r2SCAN+rVV10 predicts that SrSc4Te6 (Cmcm, #63) has an occupation n_3d per Sc atom of 1.8, a Sc 3d-band center vs. E_F (occupied states) of -3.02 eV, an occupation n_5s per Te atom of 1.8, a Te 5s-band center vs. E_F (occupied states) of -12.09 eV, an occupation n_5p per Te atom of 4.8 and a Te 5p-band center vs. E_F (occupied states) of -3.70 eV. r2SCAN+rVV10 predicts that YScTe (P4/nmm, #129) has a density of states at the Fermi level with spin-orbit coupling of 0.45 per eV per atom. r2SCAN meta-GGA predicts that Mn2FeAl (Imm2, #44) has a volume of 12.9 Å^3/atom. r2SCAN meta-GGA predicts that KInAs2O7 (P-1) has an elastic stiffness C45 of -0.4 GPa, an elastic stiffness C46 of 0.7 GPa and an elastic stiffness C56 of 0.5 GPa. r2SCAN meta-GGA gives SrMgCu (C2/m, #12) a L* of 84, a CIELAB red-green coordinate a* of 3, a CIE 1976 b* coordinate of 5 and a C*_ab of 6. r2SCAN+rVV10 gives La2C (R-3m) an imaginary part of the dielectric constant due to interband transitions at 0.5 eV of 51, an imaginary part of the dielectric constant due to interband transitions at 0.75 eV of 23, an imaginary part of the dielectric constant due to interband transitions at 1 eV of 10, an imaginary part of the dielectric constant due to interband transitions at 1.25 eV of 7.6, an imaginary part of the dielectric constant due to interband transitions at 1.5 eV of 7.0 and an imaginary part of the dielectric constant due to interband transitions at 2 eV of 21. r2SCAN meta-GGA predicts that LaNiSi3 (Cmmm, #65) has an imaginary part of the dielectric constant due to interband transitions at 0.5 eV of 37, an imaginary part of the dielectric constant due to interband transitions at 0.75 eV of 26, an imaginary part of the dielectric constant due to interband transitions at 1 eV of 22, an imaginary part of the dielectric constant due to interband transitions at 1.25 eV of 23, an imaginary part of the dielectric constant due to interband transitions at 1.5 eV of 24 and an imaginary part of the dielectric constant due to interband transitions at 2 eV of 20. r2SCAN meta-GGA predicts that ZnAl5 (Amm2, #38) has an occupation n_3d per Zn atom of 9.9, a Zn 3d-band center vs. E_F (occupied states) of -7.95 eV, an occupation n_3p per Al atom of 2.2 and an Al 3p-band center vs. E_F (occupied states) of -4.57 eV.